Simulation summary

molybdenum monocarbide(10-10) [P6_3/mmc], 10.1 Å thick layer | rVV10 (remark: doubtful: it includes the strain energy of another functional's geometry) | surface energy per unit area: 2.44 J/m2
Li2Mg3As2Se [P4/mmm] | DFT-PBEsol | bulk elastic modulus: 54 GPa
KNaSb2O6 [R3] | MACE-MPA-0 (machine-learned potential) | G_VRH: 30.11 GPa | Hill-averaged Young's modulus: 75.39 GPa | maximum phonon frequency at Γ (simulation cell): 633.8 cm^-1 | formation energy referenced to the R-3 phases of NaSbO3 and KSbO3: 19.1 meV atom⁻¹ | ν (Hill average): 0.252 | longitudinal acoustic velocity (polycrystalline average): 4.525 km/s
β-Ge3N4 [P63/m], (0001) surface, 6.2 Å film | PBE0@PBE | computed direct gap E_g,dir: 3.043 eV